compound  system  functional  remark  electron-impact ionization rate constant (Maxwellian EEDF, T_e = 2 eV) [m³/s]  electron-impact ionization rate constant (Maxwellian EEDF, T_e = 3 eV) [m³/s]  electron-impact ionization rate constant (Maxwellian EEDF, T_e = 5 eV) [m³/s]  electron-impact ionization rate constant (Maxwellian EEDF, T_e = 10 eV) [m³/s]
gaseous Ni(OAc)2  name: bis(acetato)nickel  binary-encounter-Bethe (BEB) theory on Hartree-Fock orbitals with an ωB97M-V threshold  not checked against measurements; Hartree-Fock's electronic state may differ from DFT's; a ground state's spin is unsure  1.9e-16  1.8e-15  1.4e-14  8.5e-14
gaseous RuBr2(CO)  name: dibromo(carbonyl)ruthenium  binary-encounter-Bethe (BEB) theory on Hartree-Fock orbitals with an ωB97M-V threshold  not checked against measurements; Hartree-Fock's electronic state may differ from DFT's  3.9e-16  3.3e-15  2.1e-14  1.1e-13
gaseous AlCl2(AsH3)  name: (arsine)dichloroaluminium  binary-encounter-Bethe (BEB) theory on Hartree-Fock orbitals with an ωB97M-V threshold  not checked against measurements  7.6e-16  4.6e-15  2.5e-14  1.1e-13
gaseous Ta(NMe2)4  name: tetrakis(dimethylamido)tantalum  binary-encounter-Bethe (BEB) theory on Hartree-Fock orbitals with an ωB97M-V threshold  not checked against measurements; Hartree-Fock's electronic state may differ from DFT's  2.3e-15  1.1e-14  5.4e-14  2.6e-13
gaseous AlH3(OMe2)  name: (dimethyl ether)trihydridoaluminium  binary-encounter-Bethe (BEB) theory on Hartree-Fock orbitals with an ωB97M-V threshold  not checked against measurements  3.9e-16  2.9e-15  1.7e-14  8.4e-14
gaseous SiH3(OiPr)  name: isopropoxysilane  binary-encounter-Bethe (BEB) theory on Hartree-Fock orbitals with an ωB97M-V threshold  not checked against measurements  1.7e-16  1.7e-15  1.4e-14  8.1e-14
gaseous MgF(NH2)  name: amidofluoromagnesium  binary-encounter-Bethe (BEB) theory on Hartree-Fock orbitals with an ωB97M-V threshold  not checked against measurements  1.9e-16  1.3e-15  8.1e-15  4.1e-14
gaseous InMe(acac)  name: (acetylacetonato)(methyl)indium  binary-encounter-Bethe (BEB) theory on Hartree-Fock orbitals with an ωB97M-V threshold  not checked against measurements  8.9e-16  5.1e-15  2.8e-14  1.4e-13
gaseous InMe2  name: dimethylindium  binary-encounter-Bethe (BEB) theory on Hartree-Fock orbitals with an ωB97M-V threshold  not checked against measurements  8.6e-16  4.3e-15  2e-14  8.5e-14
gaseous OF  name: oxygen monofluoride  binary-encounter-Bethe (BEB) theory on Hartree-Fock orbitals with an ωB97M-V threshold  not checked against measurements  6.1e-18  9e-17  1e-15  8.7e-15
gaseous TiHCl2  name: dichlorohydridotitanium  binary-encounter-Bethe (BEB) theory on Hartree-Fock orbitals with an ωB97M-V threshold  not checked against measurements; Hartree-Fock's electronic state may differ from DFT's  2e-16  1.8e-15  1.3e-14  6.9e-14
gaseous C2F5I  name: pentafluoroiodoethane  binary-encounter-Bethe (BEB) theory on Hartree-Fock orbitals with an ωB97M-V threshold  not checked against measurements  2.6e-16  2e-15  1.3e-14  6.7e-14
gaseous AlCl3(AsH3)  name: (arsine)trichloroaluminium  binary-encounter-Bethe (BEB) theory on Hartree-Fock orbitals with an ωB97M-V threshold  not checked against measurements  2.6e-16  2.7e-15  2.1e-14  1.1e-13
gaseous CF2=C=CF2  name: tetrafluoroallene  binary-encounter-Bethe (BEB) theory on Hartree-Fock orbitals with an ωB97M-V threshold  not checked against measurements  1e-16  9e-16  6.3e-15  3.9e-14
gaseous BH2(OMe)  name: methoxyborane  binary-encounter-Bethe (BEB) theory on Hartree-Fock orbitals with an ωB97M-V threshold  not checked against measurements  7.2e-17  7.7e-16  6.2e-15  3.9e-14
gaseous TiCl3(NH2)  name: amidotrichlorotitanium  binary-encounter-Bethe (BEB) theory on Hartree-Fock orbitals with an ωB97M-V threshold  not checked against measurements; Hartree-Fock's electronic state may differ from DFT's  2e-16  2.1e-15  1.6e-14  9.4e-14
gaseous HfCl4(py)  name: tetrachloro(pyridine)hafnium  binary-encounter-Bethe (BEB) theory on Hartree-Fock orbitals with an ωB97M-V threshold  not checked against measurements; Hartree-Fock's electronic state may differ from DFT's  4e-16  4.1e-15  3.1e-14  1.7e-13
gaseous GeH2(CF3)  name: dihydrido(trifluoromethyl)germanium  binary-encounter-Bethe (BEB) theory on Hartree-Fock orbitals with an ωB97M-V threshold  not checked against measurements  1.6e-16  1.2e-15  7.8e-15  4.4e-14
gaseous GeH(OH)  name: hydrido(hydroxo)germanium  binary-encounter-Bethe (BEB) theory on Hartree-Fock orbitals with an ωB97M-V threshold  not checked against measurements  2.6e-16  1.8e-15  9.8e-15  4.5e-14
gaseous BH2(NEt2)  name: (diethylamino)borane  binary-encounter-Bethe (BEB) theory on Hartree-Fock orbitals with an ωB97M-V threshold  not checked against measurements  2.5e-16  2.3e-15  1.6e-14  9.5e-14
gaseous PH  name: phosphorus monohydride  binary-encounter-Bethe (BEB) theory on Hartree-Fock orbitals with an ωB97M-V threshold  not checked against measurements  2.1e-16  1.5e-15  8.7e-15  3.9e-14
gaseous HCS  name: thioformyl radical  binary-encounter-Bethe (BEB) theory on Hartree-Fock orbitals with an ωB97M-V threshold  not checked against measurements  2.6e-16  1.8e-15  9.8e-15  4.5e-14
gaseous Co(C2H4)2  name: bis(ethylene)cobalt  binary-encounter-Bethe (BEB) theory on Hartree-Fock orbitals with an ωB97M-V threshold  not checked against measurements; its ionization threshold is unsure; Hartree-Fock's electronic state may differ from DFT's; spin-contaminated  1.6e-15  6.9e-15  2.8e-14  1.1e-13
gaseous TaF4(OtBu)  name: (tert-butoxo)tetrafluorotantalum  binary-encounter-Bethe (BEB) theory on Hartree-Fock orbitals with an ωB97M-V threshold  not checked against measurements; Hartree-Fock's electronic state may differ from DFT's  9.9e-17  1.2e-15  1.2e-14  8.4e-14